Simulation summary

Calculations on an intermediate in the gas-phase ligand-exchange reaction Zr(CH3)2Cl2 + Al(CH3)3 → Zr(CH3)3Cl + Al(CH3)2Cl (2S+1 = 1, both reactant-side and product-side bonds present) with ωB97X-D3(BJ) yield a r_Zr–Cl (bond cleaved in the reaction) of 2.61 angstrom, a Mayer bond order for the zirconium–chlorine bond that undergoes cleavage in the reaction of 0.52, a r_Al–C (bond cleaved in the reaction) of 2.01 angstrom, a Mayer bond order for the aluminum–carbon bond that undergoes cleavage in the reaction of 0.81, a Zr–C separation for the bond created by the reaction of 2.66 angstrom and a bond order (Mayer) of the Zr–C bond formed on going from reactants to products of 0.33.